Simulation summary

When the dissociation of adsorbed CH2C(CH2)CH2O into adsorbed CH2C(CH)CH2O and H on Ru(10-15) is calculated with harmonic transition-state theory on r2SCAN+rVV10//rev-vdW-DF2 (remark: the same calculation in rev-vdW-DF2 missed its lab check on barriers), the log10 k_fwd (s⁻¹) at 200 °C is 8.1, the log10 k_fwd (s⁻¹) at 300 °C is 8.9, the log10 k_fwd (s⁻¹) at 400 °C is 9.5 and the log₁₀(k_−1/s⁻¹), reverse step, per site with θ = 1 for each reacting adsorbate, T = 300 °C is 6.3.